Crystal	Symmetry	System	Functional	Electron affinity χ [eV]
Bi3SbTe6	Pm, No. 6	two-dimensional structure, 2 layers thick	PBEsol+D3	4.6